First-principles data

At the PBE level, P substituting for S (site 1 of 3) in Mo2S3Se (space group P-3m1) (1 in 18) (remark: doubtful) shows a net spin magnetic moment per cell of 0.087 Bohr magnetons and a largest on-site spin moment of 0.012 Bohr magnetons.

According to HSE06, Al2TaNbO8 (space group Pnc2, no. 30) has a theoretical maximum gap around the Fermi energy of 4.518 eV and a theoretical electronic gap between occupied and empty levels of 4.518 eV.